DFT results

We ran HSE06 on nitrogen substituting for oxygen (site 1 of 4) in orthorhombic O3SnSr in C2221 (1 in every 24 substituted) and found that its computed HOMO-LUMO energy gap ΔEHL is 1.755 eV, its net μ_spin per cell is 1 μ_B and its largest local magnetic moment (spin contribution) is 0.711 μ_B. When nickel substituting for indium in zinc-blende InN (with 3.7% nickel) is calculated with PBEsol (remark: doubtful: the moment doesn't fit the electron count, so bands are partly filled on this k-mesh), the computed HOMO-LUMO energy gap ΔEHL is 0.000 eV. We ran HSE06 on a neutral aluminum vacancy in triclinic AlAsGa3Sb3 in P1 (32-atom supercell) and found that its computed HOMO-LUMO energy gap ΔEHL is 0.000 eV. We ran HSE06 on fluorine substituting for oxygen (4-fold site) in tetragonal Ba2CuO6U in I4/m (1 in every 18 substituted) and found that its computed HOMO-LUMO energy gap ΔEHL is 0.413 eV, its net μ_spin per cell is 2 μ_B and its largest local magnetic moment (spin contribution) is 0.735 μ_B. When nitrogen substituting for oxygen (4-fold site) in orthorhombic CaO3Ti in Imma (1 in every 24 substituted) is calculated with HSE06, the computed HOMO-LUMO energy gap ΔEHL is 1.975 eV, the net μ_spin per cell is 1 μ_B and the largest local magnetic moment (spin contribution) is 0.663 μ_B. We ran r2SCAN on oxygen substituting for fluorine (site 3 of 3) in monoclinic CaF5V in C2/c (1 in every 20 substituted) and found that its computed HOMO-LUMO energy gap ΔEHL is 0.986 eV. When phosphorus substituting for oxygen (next to 4 Ta) in trigonal Mg3O11Ta6 in P-3m1 (1 in every 22 substituted) is calculated with r2SCAN, the computed HOMO-LUMO energy gap ΔEHL is 0.000 eV. When trigonal Ge7Si4Sn5 in P3m1 is calculated with PBEsol, the computed HOMO-LUMO energy gap ΔEHL is 0.000 eV. We ran PBEsol on copper substituting for magnesium in monoclinic MgO6V2 in C2/c (1 in every 4 substituted) and found that its computed HOMO-LUMO energy gap ΔEHL is 0.667 eV. When a neutral germanium vacancy (site 5 of 9) in rhombohedral Ge9Si6Sn in R3m (48-atom supercell) is calculated with HSE06, the computed HOMO-LUMO energy gap ΔEHL is 0.000 eV. When a neutral barium vacancy in monoclinic BaBiLaNiO6 in Cm (40-atom supercell) is calculated with r²SCAN+SOC, the computed HOMO-LUMO energy gap ΔEHL is 0.000 eV. When a neutral antimony vacancy in rhombohedral PSb in R3m (32-atom supercell) is calculated with HSE06+D3(BJ), the computed HOMO-LUMO energy gap ΔEHL is 0.000 eV.